DFT results

Calculations on the formation of 2 OH_ads from H2O2_ads on the Ir(111) surface initially covered with 1.9 × 10¹⁴ Cp per cm² (cell cross-section 1.61 nm^2) with harmonic transition-state theory on RPBE//rev-vdW-DF2 (remark: the layer has a lower arrangement that the search missed; any barrier to entering the layer is left out) yield a decadic logarithm of the reactive sticking coefficient at 300 °C in the absence of blocking by the layer of -3.8.

With harmonic transition-state theory on r2SCAN+rVV10//rev-vdW-DF2, we obtain for the SiHCl2–Cl bond-breaking step SiHCl3* → SiHCl2* + Cl* on Si-terminated CoSi2(111) with 3.4 acac nm⁻² preadsorbed (1.49 nm² cell, acac: acetylacetonate) (remark: the same calculation in rev-vdW-DF2 missed its lab check on clean surfaces' barriers; the layer has a lower arrangement that the search missed; the barrier may be too high, as the path starts above the reactants' lowest state; counts from the reactant's rearranged layer; the top may be too high, as its layer is in a higher form than the reactant's; the barrier may be too low, as DFT didn't follow the whole path) a decadic logarithm of the reactive sticking coefficient at 300 °C in the absence of blocking by the layer of -19.1.

Calculations on HCHO* → HCO* + H* on Mo(110) precovered with 2.9 (CH3)3CN/nm² (cell cross-section 1.75 nm^2) with harmonic transition-state theory on r2SCAN+rVV10//rev-vdW-DF2 (remark: the same calculation in rev-vdW-DF2 missed its lab check on clean surfaces' barriers; any barrier to entering the layer is left out) yield a decadic logarithm of the reactive sticking coefficient at 300 °C in the absence of blocking by the layer of 0.0.

Calculations on the reaction Ni(iPr-dad)2* → Ni(iPr-dad)* + iPr-dad* on Al/Ni-terminated NiAl(110) precovered with 1.8 CH3CH(CH2)CH3 per nm² (1.64 nm² cell, iPr-dad: 1,4-diisopropyl-1,4-diazabutadiene) with harmonic transition-state theory on r2SCAN+rVV10//rev-vdW-DF2 (remark: the same calculation in rev-vdW-DF2 missed its lab check on clean surfaces' barriers; any barrier to entering the layer is left out; DFT didn't follow the whole path; may be too fast, as any rise to the separated fragments isn't counted) yield a decadic logarithm of the reactive sticking coefficient at 300 °C in the absence of blocking by the layer of -3.4.

Calculations on the reaction MoH2Cp2* → MoH2(cyclo[CCHCHCHCH])(Cp)* + H* on Si-terminated tetragonal MoSi2(112) precovered with 3.0 (Cp) per nm² (1.65 nm² cell) with harmonic transition-state theory on RPBE//rev-vdW-DF2 (remark: the search may have missed a lower arrangement of the layer; may be too fast, as any rise to the separated fragments isn't counted) yield a decadic logarithm of the reactive sticking coefficient at 300 °C in the absence of blocking by the layer of -31.2.

With harmonic transition-state theory on RPBE//rev-vdW-DF2, we obtain for the reaction SiCl4* → SiCl3* + Cl* on Co/Si-terminated CoSi(100) precovered with 3.4 CO per nm² (1.17 nm² cell) (remark: any barrier to entering the layer is left out; DFT didn't follow the whole path; may be too fast, as any rise to the separated fragments isn't counted) a decadic logarithm of the reactive sticking coefficient at 300 °C in the absence of blocking by the layer of -12.2.

With harmonic transition-state theory on rev-vdW-DF2, we obtain for the dissociation of adsorbed AlH(CH3)2 into adsorbed Al(CH3)2 and H on the F-covered, Al-terminated Al3Ti(110) surface (15.0 F nm⁻²) (cell cross-section 1.4 nm^2) (remark: this method missed its lab check on clean surfaces' barriers; the layer has a lower arrangement that the search missed; the saddle has no imaginary mode on a rigid slab; the surface itself rearranges; may include a further rebuilding of the surface; any barrier to entering the layer is left out) a decadic logarithm of the reactive sticking coefficient at 300 °C in the absence of blocking by the layer of -0.2.

With harmonic transition-state theory on r2SCAN+rVV10//rev-vdW-DF2, we obtain for the reaction HCHO* → HCO* + H* on Rh(111) precovered with 2.5 Me-amd per nm² (1.57 nm² cell, Me-amd: N,N'-dimethylacetamidinate) (remark: the same calculation in rev-vdW-DF2 missed its lab check on clean surfaces' barriers; any barrier to entering the layer is left out; the slab's lower magnetic state isn't used) a decadic logarithm of the reactive sticking coefficient at 300 °C in the absence of blocking by the layer of 0.0.

With harmonic transition-state theory on rev-vdW-DF2, we obtain for O2* → 2 O* on CO-precovered Ru(0001) (5.9 CO/nm²) (cell cross-section 1.02 nm^2) (remark: this method missed its lab check on clean surfaces' barriers; any barrier to entering the layer is left out; no saddle, as the path falls straight to the products) a decadic logarithm of the reactive sticking coefficient at 300 °C in the absence of blocking by the layer of 0.0.

Calculations on the reaction Al(CH3)2Cl* → Al(CH3)Cl* + CH3* on Al-terminated γ-TiAl(110) precovered with 8.8 CH3 per nm² (1.37 nm² cell) with harmonic transition-state theory on rev-vdW-DF2 (remark: this method missed its lab check on clean surfaces' barriers; the layer has a lower arrangement that the search missed; the barrier may be too high, as the path starts above the reactants' lowest state; the saddle has no imaginary mode on a rigid slab; the surface itself rearranges; counts from the reactant's rearranged layer; the top may be too high, as its layer is in a higher form than the reactant's; the search may have missed a lower arrangement of the layer; may include a further rebuilding of the surface; the layer is metastable; any barrier to entering the layer is left out; DFT didn't follow the whole path; may be too fast, as any rise to the separated fragments isn't counted) yield a decadic logarithm of the reactive sticking coefficient at 300 °C in the absence of blocking by the layer of -8.6.

With harmonic transition-state theory on optB88-vdW//rev-vdW-DF2, we obtain for the reaction H2* → 2 H* on Si-terminated IrSi(011) (axes b < a < c) precovered with 15.3 Si per nm² (1.57 nm² cell) (remark: the same calculation in rev-vdW-DF2 missed its lab check on clean surfaces' barriers; the layer is metastable) a log₁₀ of the surface reaction probability per collision from the gas phase at 300 °C of -6.1.

With harmonic transition-state theory on RPBE//rev-vdW-DF2, we obtain for the reaction Ru(Me-amd)2(CO)2* → Ru(CH3NC(CH3)NCH2)(Me-amd)(CO)2* + H* on Al-terminated RuAl(100) precovered with 22.3 Ru per nm² (1.61 nm² cell, Me-amd: N,N'-dimethylacetamidinate) (remark: the search may have missed a lower arrangement of the layer; may be too fast, as any rise to the separated fragments isn't counted) a log₁₀ of the surface reaction probability per collision from the gas phase at 300 °C of 0.0.

Calculations on the reaction Al(Me-amd)(CH3)2* → Al(CH3)2* + Me-amd* on Al/Sc-terminated Al3Sc(111) (Me-amd: N,N'-dimethylacetamidinate) with harmonic transition-state theory on r2SCAN+rVV10//rev-vdW-DF2 (remark: the same calculation in rev-vdW-DF2 missed its lab check on barriers) yield a log₁₀ of the surface reaction probability per collision from the gas phase at 300 °C of -0.3.

With harmonic transition-state theory on optB88-vdW//rev-vdW-DF2, we obtain for the formation of Al(CH3)2* and CH3* from Al(CH3)3* on the Al/Rh-terminated (110) facet of RhAl already carrying 15.8 Rh adatoms per nm² (cell cross-section 1.01 nm^2) (remark: the same calculation in rev-vdW-DF2 missed its lab check on clean surfaces' barriers; only an estimate, as no saddle converged; further bonds break past the saddle) a log₁₀ of the surface reaction probability per collision from the gas phase at 300 °C of 0.0.

Calculations on Si2H6* dissociation to SiH3SiH2* + H* on the (10-12) face of Si-terminated NbSi2 carrying 7.8 CH3O per nm² (cell cross-section 1.53 nm^2) with harmonic transition-state theory on RPBE//rev-vdW-DF2 (remark: the surface itself rearranges; the barrier may be far too high, as the top wasn't joined to the reactant; no saddle, as the path falls straight to the products) yield a decadic logarithm of the reactive sticking coefficient at 300 °C in the absence of blocking by the layer of -24.7.

Calculations on the splitting of SiH3CH3* into CH3* and SiH3* on the silicon-terminated (111) face of NiSi2 already carrying 9.5 adsorbed chlorine atoms per square nanometer (cell cross-section 1.15 nm^2) with harmonic transition-state theory on RPBE//rev-vdW-DF2 (remark: the barrier may be too high, as the path starts above the reactants' lowest state; the surface itself rearranges; the layer rearranges into a higher form than its reference, and a lower one may exist) yield a decadic logarithm of the reactive sticking coefficient at 300 °C in the absence of blocking by the layer of -43.1.

Calculations on the reaction Ti(CH3CH(CH3)O)4* → Ti(CH3CH(CH3)O)3* + CH3CH(CH3)O* on Si-terminated C54-TiSi2(111) precovered with 4.4 I per nm² (cell cross-section 1.82 nm^2) with harmonic transition-state theory on r2SCAN+rVV10//rev-vdW-DF2 (remark: the same calculation in rev-vdW-DF2 missed its lab check on clean surfaces' barriers; the surface itself rearranges; the layer rearranges into a higher form than its reference, and a lower one may exist; any barrier to entering the layer is left out; only an estimate, as no saddle converged; may be too fast, as any rise to the separated fragments isn't counted) yield a decadic logarithm of the reactive sticking coefficient at 300 °C in the absence of blocking by the layer of -10.2.

With harmonic transition-state theory on RPBE//rev-vdW-DF2, we obtain for the reaction Ni(CH2CHCH2)2* → Ni(CH2CHCH2)* + CH2CHCH2* on Ni-terminated δ-Ni2Si(100) (axes b < a < c) precovered with 2.9 N(CH3)2 per nm² (1.05 nm² cell) (remark: the layer rearranges into a higher form than its reference, and a lower one may exist; DFT didn't follow the whole path; may be too fast, as any rise to the separated fragments isn't counted) a decadic logarithm of the reactive sticking coefficient at 300 °C in the absence of blocking by the layer of -15.6.

With harmonic transition-state theory on optB88-vdW//rev-vdW-DF2, we obtain for SiH3N(CH3)2* dissociation into SiH2N(CH3)2* and H* on the Si-terminated (112) surface of tetragonal WSi2 with 18.5 preadsorbed W atoms per nm² (cell cross-section 1.24 nm^2) (remark: the same calculation in rev-vdW-DF2 missed its lab check on clean surfaces' barriers; the saddle has no imaginary mode on a rigid slab; the layer is metastable; may be too fast, as any rise to the separated fragments isn't counted) a log₁₀ of the surface reaction probability per collision from the gas phase at 300 °C of 0.0.

Calculations on the reaction Ni(dmap)2* → Ni(dmap)* + dmap* on Ni/Si-terminated NiSi(111) precovered with 3.9 I per nm² (1.54 nm² cell, dmap: 1-dimethylamino-2-propoxide) with harmonic transition-state theory on rev-vdW-DF2 (remark: this method missed its lab check on clean surfaces' barriers; any barrier to entering the layer is left out; may be too fast, as any rise to the separated fragments isn't counted) yield a decadic logarithm of the reactive sticking coefficient at 300 °C in the absence of blocking by the layer of 0.0.

Calculations on Si3H8(ads) → SiH3SiH2SiH2(ads) + H(ads) on Si-terminated PtSi(011), axes b < a < c, at an F precoverage of 5.1 nm⁻² (cell cross-section 1.58 nm^2) with harmonic transition-state theory on rev-vdW-DF2 (remark: this method missed its lab check on clean surfaces' barriers; any barrier to entering the layer is left out) yield a decadic logarithm of the reactive sticking coefficient at 300 °C in the absence of blocking by the layer of -4.5.

With harmonic transition-state theory on optB88-vdW//rev-vdW-DF2, we obtain for the reaction Cu(P(CH3)3)(Cp)* → Cu(Cp)* + P(CH3)3* on Al-terminated θ-CuAl2(001) precovered with 15.9 Al per nm² (cell cross-section 1.83 nm^2) (remark: the same calculation in rev-vdW-DF2 missed its lab check on clean surfaces' barriers; may be too fast, as any rise to the separated fragments isn't counted) a log₁₀ of the surface reaction probability per collision from the gas phase at 300 °C of 0.0.